Sb$_{\mathrm{Pb}}$ in Pb$_2$Tl$_2$Se$_3$ (space group P$\bar{1}$) (substitution level 1/8) was studied in PET-OMat-S (machine-learned potential), where its substitutional energy equals 0.81 eV. Within PET-OMAD-S (machine-learned potential), Pb$_{\mathrm{Mg}}$ in Pd$_2$YMg (space group P4/mmm) (substitution level 1/8) is found to have a substitutional energy of 0.92 eV. Within r2SCAN+SOC, In$_{\mathrm{Ge}}$ in Nb$_2$TaGe$_2$ (space group P4/mbm) (substitution level 1/12) (remark: doubtful: it includes the strain energy of another functional's geometry) is found to have a substitutional energy of 1.55 eV. Hf substituting for Pd (site 1 of 2) in D022 NbPd3 (space group I4/mmm) (1 in 27) was studied in PBEsol, where its substitutional energy equals 0.38 eV.